Calculated properties

crystal, symmetry, theory, result
monoclinic bismuth arsenate, "P21/m, monoclinic", G₀W₀@r2SCAN (with r2SCAN's spin-orbit coupling added), "calculated direct QP gap (G₀W₀+SOC) 5.47 eV; calculated E_g,dir − E_g (G0W0+SOC) 0.08 eV"
cubic Li2AgSb (lithium silver antimonide), "F-43m, cubic", r2SCAN+rVV10, calculated VBM–CBM gap 0.69 eV